DFT results

PET-OMat-S (machine-learned potential) run on YCrAsS (P4/nmm) (remark: doubtful: it relaxed to a cell whose proportions differ from the given one's by over 8%) finished: volume = 21.0 Å³/atom